compound & space group & method & largest lasting moment of a d shell in the paramagnet [μB] & largest instantaneous moment of a d shell [μB] & mass enhancement of the quasiparticles \\
\hline
TaCo3 & R-3m & PBEsol+DMFT & 0.250 & 1.447 & 1.500 \\